Calculated properties

## monoclinic Ag1 Li2 Np1 O6 in No. 12
DFT-r2SCAN results
remark: Its Ag is formally divalent, but has no moment here. Opposed spins weren't tried, and may lie lower and have a far wider gap, so this state and its values may be false
density-of-states mass of conduction electrons: 2.8 m_0
conduction band effective density of states Nc at 300 K: 1.2e+20 per cm³
energy separation between the two lowest conduction bands: 0.43 eV
hole effective mass mp*: 1.8 m_0
DOS effective mass m*_DOS (holes): 3.3 m_0
Nv at 300 K: 1.5e+20 per cm³

## monoclinic Br1 Na1 O2 Te1 in No. 11
r²SCAN shifted to the HSE06 gap results
index of refraction at 589 nm for light polarized 46° from the c-axis: 1.97
real part of the refractive index for E ∥ b at 589 nm: 2.06
n(589 nm) at 34° from the a axis: 2.25

## monoclinic ordered AgTe0.5S0.5 in No. 5
DFT-r2SCAN results
S 3p electron count per atom (filled states): 4.8
sulfur 3p band centre (filled states only, Fermi level at zero): -3.14 eV

## orthorhombic Ba2 Ga1 Sc1 Se5 in No. 36
r²SCAN+rVV10 results
elastic stiffness constant C11: 93.5 GPa
elastic stiffness constant C12: 24.5 GPa
elastic stiffness constant C13: 32.0 GPa
elastic stiffness constant C22: 56.9 GPa
elastic stiffness constant C23: 33.1 GPa
elastic stiffness constant C33: 61.7 GPa

## Sc2FePt9 in P4/mmm
DFT-r2SCAN results
remark: metallic, and in good metals electrons carry most of the heat
K/G: 2.34
longitudinal sound velocity: 4.58 km/s
sound velocity vT (shear mode): 2.39 km/s
vm: 2.67 km/s
characteristic Debye temperature Θ: 320 K
theoretical minimum κL: 0.84 W m⁻¹ K⁻¹

## orthorhombic B10 Ni1 Th2 in No. 55
DFT-r2SCAN results
CIE L*: 66
a* value: 12
CIE 1976 b* coordinate: 1
C*ab: 12

## monoclinic Ba2 Cr1 O4 in No. 14
r²SCAN+U results
electron effective mass: 1.50 m_0

## orthorhombic Mg1 Pd1 Zn1 in No. 63
DFT-r2SCAN results
absorptive part of the interband relative permittivity at 3 eV: 7.7
absorptive part of the interband relative permittivity at 5 eV: 5.2

## FrRbVSe3 in C2/m
r²SCAN+rVV10 shifted to the HSE06 gap results
real part of the refractive index for E ∥ b at 589 nm: 2.04
n(589 nm) at 14° from the a axis: 2.30
index of refraction at 589 nm for light polarized 51° from the c-axis: 2.44

## Y3Rh4In in R-3m
DFT-r2SCAN results
real part of the dielectric function at 633 nm: -2.9
optical dielectric constant (imaginary part, 633 nm): 11

## monoclinic At1 Br1 In1 in No. 8
r²SCAN+rVV10 results
mh at 16° to [100]: 1.1 m_0
m*h,b: 1.5 m_0
m* of holes at 16° from the normal to (001): 2.6 m_0

## monoclinic Co1 Rh1 Sc2 Te2 in No. 6
DFT-r2SCAN results
distance to the convex hull: 107 meV/atom
cohesive energy of the solid: 4.77 eV atom⁻¹
calculated density: 7.22 g cm⁻³
energy of formation including the spin-orbit interaction: -0.966 eV atom⁻¹

## MgZrP in P4/nmm
DFT-r2SCAN results
density of electronic states at εF: 0.17 per eV per atom

## Rb3WI2F6 in C2/m
r²SCAN+U results
site-projected magnetic moment of W: 0.45 μ_B

## orthorhombic Ga11 In3 in No. 71
DFT-r2SCAN results
In 5s electron count per atom (filled states): 1.3
indium 5s band centre (filled states only, Fermi level at zero): -3.94 eV
In 5p electron count per atom (filled states): 1.3
indium 5p band centre (filled states only, Fermi level at zero): -4.35 eV
Ga 4s electron count per atom (filled states): 1.2
gallium 4s band centre (filled states only, Fermi level at zero): -5.67 eV

## tetragonal B2 C1 Nd1 Ni2 in No. 139
DFT-r2SCAN results
ratio of absorption cross-section to particle volume for a small sphere suspended in water at wavelengths of 400 to 700 nm: 16 μm²/μm³
ratio of absorption cross-section to particle volume for a small sphere suspended in water at wavelengths of 700 to 1350 nm: 8.2 μm²/μm³

## CaPu2B10O19 in C2
r²SCAN shifted to the HSE06 gap results
photon energy at which the direct absorption coefficient reaches 1 μm⁻¹: 3.68 eV
calculated absorption onset energy minus bandgap: 0.04 eV
photon energy at which the direct absorption coefficient reaches 10 μm⁻¹: 7.06 eV
absorption coefficient at 589 nm from direct transitions: 0.00 per μm
theoretical maximum power conversion efficiency of a 0.5 μm thick solar cell from direct absorption: 0.4 %

## monoclinic Ag1 Cu1 Y1 in No. 14
DFT-r2SCAN results
formation enthalpy: -0.26 eV atom⁻¹

## hexagonal Ag1 In1 in No. 187
DFT-r2SCAN results
absorptive part of the interband relative permittivity at 3 eV: 7.0
absorptive part of the interband relative permittivity at 5 eV: 2.2

## tetragonal Fe1 Ir2 Mn1 Ta2 Zn2 in No. 115, 193Ir Mössbauer effect
DFT-r2SCAN results
mean isomer shift δ with respect to metallic iridium: 1.04 mm/s

## tetragonal Ca1 Ce1 F8 Na2 in No. 119
DFT-r2SCAN results
distance to the convex hull: 0.0 meV/atom
cohesive energy of the solid: 5.04 eV atom⁻¹
calculated density: 3.91 g cm⁻³

## monoclinic Au1 Fe2 Pt6 in No. 12
DFT-r2SCAN results
saturation magnetization: 0.74 T
spin polarization of the density of states at the Fermi level: -34 %

## monoclinic As3 C3 Hf2 Nb4 in No. 15
DFT-r2SCAN results
formation enthalpy: -0.89 eV atom⁻¹

## orthorhombic Mn1 Rb2 S4 Si1 in No. 70
r²SCAN+rVV10 results
calculated E_gap: 2.81 eV

## Nb3CuAl3Si2 in P-62m
DFT-r2SCAN results
average Nb Bader charge: 0.71 e
average Cu Bader charge: -2.66 e
average Al Bader charge: 1.63 e
average Si Bader charge: -2.18 e

## orthorhombic Pt1 Rh1 Ru1 V1 in No. 47
DFT-r2SCAN results
elastic stiffness constant C44: 213 GPa
elastic stiffness constant C55: 224 GPa
elastic stiffness constant C66: 240 GPa

## monoclinic Cu1 H4 O12 S2 Tb2 in No. 14
DFT-HSE06 results
remark: 4f levels left out
calculated minimum direct band gap: 4.54 eV

## tetragonal As2 Sc1 Zr2 in No. 127
DFT-r2SCAN results
plasma energy ħω_p: 1.90 eV
Fermi velocity vF (rms): 2.53 ×10⁵ m/s
product of resistivity and mean free path: 35.8 ×10⁻¹⁶ Ω m²
ħω_p,min: 1.38 eV
maximum plasma frequency: 2.66 eV
ρλ product along the best axis: 18.9 ×10⁻¹⁶ Ω m²

## monoclinic Fe2 O5 Te1 in No. 14
r²SCAN+U results
elastic stiffness constant C44: 67.0 GPa
elastic stiffness constant C55: 59.2 GPa
elastic stiffness constant C66: 40.0 GPa
elastic stiffness constant C15: 4.9 GPa
elastic stiffness constant C25: -6.3 GPa
elastic stiffness constant C35: -8.8 GPa

## orthorhombic Mo1 Rh2 in No. 62
DFT-r2SCAN results
absorptive part of the interband relative permittivity at 3 eV: 33
absorptive part of the interband relative permittivity at 5 eV: 9.5

## triclinic (C6H4O2)(C6I2F4) in No. 2
r²SCAN+rVV10 results
shear elastic modulus: 5.1 GPa
Young's modulus (Y): 13.5 GPa
negative ratio of transverse to axial strain: 0.32
calculated density: 2.64 g cm⁻³
bulk modulus B: 11.2 GPa
AU: 5.4

## Y3NiRh2 in P4/mmm
DFT-r2SCAN results
ratio of absorption cross-section to particle volume for a small sphere suspended in water at wavelengths of 400 to 700 nm: 23 μm²/μm³
ratio of absorption cross-section to particle volume for a small sphere suspended in water at wavelengths of 700 to 1350 nm: 6.7 μm²/μm³